DFT results

Compound	Symmetry	Case	Method	Remark	Result
pyrargyrite Ag$_{3}$SbS$_{3}$	R3c	Si$_{Sb}$, site fraction 1/4	GGA-PBE	doubtful: the moment doesn't fit the electron count, so bands are partly filled on this k-mesh	total spin moment m$_{s}$ of the cell 0.777 μ_B; largest on-site spin moment 0.211 μ_B
AlYIn$_{2}$N$_{4}$	P3m1	neutral Va$_{In}$ (site 2 of 2), 32-atom supercell, +1.5% in-plane biaxial strain, (0001)-oriented in the ordered crystal's frame	GGA-PBE	-	total spin moment m$_{s}$ of the cell 3.001 μ_B
SnGeS$_{3}$Se	P1	Br$_{S}$ (site 1 of 3), site fraction 1/18	GGA-PBEsol	-	total spin moment m$_{s}$ of the cell 1 μ_B; largest on-site spin moment 0.142 μ_B
ordered Al$_{1.5}$Ga$_{0.5}$O$_{3}$	Cm	Zn$_{Ga}$, site fraction 1/4	r²SCAN	-	total spin moment m$_{s}$ of the cell 1 μ_B; largest on-site spin moment 0.113 μ_B
BaSi$_{6}$N$_{8}$	Imm2	C$_{N}$ (site 1 of 3), 12.5% C-doped	LAK	-	total spin moment m$_{s}$ of the cell 1 μ_B; largest on-site spin moment 0.367 μ_B
ZrS$_{2}$	-	neutral Va$_{S}$ in a sheet, 36 atoms/cell	GGA-PBE	doubtful	total spin moment m$_{s}$ of the cell 0.488 μ_B; largest on-site spin moment 0.051 μ_B
cubic ZrBaO$_{3}$	-	neutral Ba$_{i}$, 40 atoms/cell	GGA-PBEsol	doubtful	total spin moment m$_{s}$ of the cell 0.222 μ_B; largest on-site spin moment 0.017 μ_B
TiZrPb$_{2}$O$_{6}$	I4mm	substitutional vanadium on the zirconium site, site fraction 1/4	GGA-PBEsol	-	total spin moment m$_{s}$ of the cell 1 μ_B
rock-salt AgCl	Fm-3m	S$_{Cl}$, 12.5% S-doped	GGA-PBE	doubtful: the moment doesn't fit the electron count, so bands are partly filled on this k-mesh	total spin moment m$_{s}$ of the cell 0.825 μ_B; largest on-site spin moment 0.147 μ_B
defect chalcopyrite HgGa2Se4	I-4	neutral Se-on-Ga antisite (site 2 of 2), 35-atom cell	r2SCAN+D4	-	total spin moment m$_{s}$ of the cell 1 μ_B
SnGeSiN4	Cm	neutral Ge vacancy (6-fold site), 28-atom cell	TPSS	-	total spin moment m$_{s}$ of the cell 0.047 μ_B; largest on-site spin moment 0.337 μ_B
rhombohedral NbKO$_{3}$	-	W$_{Nb}$, 25% W-doped	GGA-PBE	doubtful	total spin moment m$_{s}$ of the cell 0.250 μ_B; largest on-site spin moment 0.038 μ_B
Al4PAs3	Amm2	neutral As vacancy (site 2 of 2), 32-atom cell	GGA-PBE	doubtful: the moment doesn't fit the electron count, so bands are partly filled on this k-mesh	total spin moment m$_{s}$ of the cell 0.889 μ_B; largest on-site spin moment 0.062 μ_B
AlGa$_{2}$In$_{3}$P$_{6}$	Cm	Pb$_{Ga}$ (site 2 of 2), site fraction 1/6	B3LYP	doubtful	total spin moment m$_{s}$ of the cell 1 μ_B
NiSrO$_{2}$	Cmcm	Fe$_{Ni}$, 25% Fe-doped	HSE	-	total spin moment m$_{s}$ of the cell 4 μ_B; largest on-site spin moment 3.215 μ_B
CrF2	P21/c	Sb substituting for Cr, under -1.2% of biaxial strain in the (100) plane, 1 in 12	vdW-DF	doubtful	total spin moment m$_{s}$ of the cell 43 μ_B; largest on-site spin moment 3.761 μ_B